Computed values

## CH3 adsorbate on Ni(111)
optB88-vdW//rev-vdW-DF2 results
remark: the same calculation in rev-vdW-DF2 missed its lab check
energy of adsorption (negative = exothermic): -2.07 eV
formation energy relative to CH4(g) and H2(g): 0.34 eV

## TiBr4/NiAl(110) adsorption system with a bare substrate, coverage 1.08 per nm², intact
vdW-DF2 results
remark: the same calculation in r2SCAN+rVV10 missed its lab check
adsorption energy, defined as E(adsorbate/surface) − E(surface) − E(free adsorbate): -0.68 eV